Q: What does B3LYP-D4/C-PCM with no outer waters give for aqueous [Ge(C2H4NO2)(OH)5]²⁻ (octahedral, singlet, ligand bound by 1 amine N; ligand, in any protonation state: glycinate)?
A: The O-H bond length of the most positive H is 0.968 Å, the zero-point energy is 359.8 kJ/mol and the coordination number of Ge is 6.

Q: What does B3LYP-D4/C-PCM with no outer waters give for [Ce(OH)(H2O)7]3+ (solvent: water) (dodecahedral, singlet)?
A: The O-H bond length of the most positive H is 0.972 Å, the zero-point energy is 471.1 kJ/mol and the coordination number of Ce is 8.

Task: estimate the B3LYP-D4/C-PCM with no outer waters result for Ca(H2O)9²⁺ (aq) (tricapped trigonal prismatic, singlet).
Answer: O-H bond length of the most positive H 0.970 Å, zero-point energy 558.8 kJ/mol and coordination number of Ca 9

Task: estimate the B3LYP-D4/C-PCM with no outer waters result for [Zn(C3H4N2)(OH)(H2O)3]+ (solvent: water) (trigonal bipyramidal, singlet, ligand bound by 1 ring N, protonated at ring N; ligand, in any protonation state: imidazole).
Answer: O-H bond length of the most positive H 0.971 Å, zero-point energy 415.2 kJ/mol and coordination number of Zn 5

Task: estimate the B3LYP-D4/C-PCM with no outer waters result for [Cu(C2H2N3)(H2O)5]+ (solvent: water) (octahedral, doublet, ligand bound by 1 ring N; ligand, in any protonation state: 1,2,4-triazole).
Answer: O-H bond length of the most positive H 0.972 Å, zero-point energy 448.7 kJ/mol and coordination number of Cu 6

Task: estimate the B3LYP-D4/C-PCM with no outer waters result for aqueous [Pb(C2H7NO)(H2O)4]²⁺ (distorted pentagonal pyramidal, singlet, ligand bound by 1 alcohol OH and 1 amine N, protonated at coordinated alcohol O; ligand, in any protonation state: ethanolamine).
Answer: O-H bond length of the most positive H 0.971 Å, zero-point energy 511.4 kJ/mol and coordination number of Pb 6

Q: What does B3LYP-D4/C-PCM with no outer waters give for aqueous [WO2Cl2(H2O)2] (distorted octahedral, singlet)?
A: The O-H bond length of the most positive H is 0.972 Å, the zero-point energy is 152.5 kJ/mol and the coordination number of W is 6.

Q: What does B3LYP-D4/C-PCM with no outer waters give for [WO(OH)3(H2O)2] in water (distorted octahedral, doublet)?
A: The O-H bond length of the most positive H is 0.973 Å, the zero-point energy is 240.3 kJ/mol and the coordination number of W is 6.